{"compound": "SiMe3(NMe2) adsorbed on amorphous SiO2 with 4.1 OH per nm²", "system": "coverage 0.69 per nm², intact", "method": "HSE06-D3//r2SCAN+rVV10", "remark": "the same calculation in r2SCAN+rVV10 missed its lab check; one small patch, and a learned potential made the glass; the surface is metastable, as it has a lower form", "adsorbate binding energy E_b (more negative = stronger binding) [eV]": -1.16}
{"compound": "RuCp2 adsorbed on Si(100)-(2×1), with one OH and one H on each dimer, and every OH on the same side of the row", "system": "adsorbed without dissociation, 0.85/nm²", "method": "RPBE-D3//r2SCAN+rVV10", "remark": "not checked against measurements", "adsorbate binding energy E_b (more negative = stronger binding) [eV]": -0.79}
{"compound": "ZnEt2 adsorbed on amorphous Al2O3 with 7.2 OH per nm²", "system": "adsorbed without dissociation, 0.45/nm²", "method": "RPA@PBEsol//r2SCAN+rVV10", "remark": "not checked against measurements; one small patch, and a learned potential made the glass; the surface is metastable, as it has a lower form; at best metastable, as a reacted form is lower in r2SCAN+rVV10", "adsorbate binding energy E_b (more negative = stronger binding) [eV]": -0.71}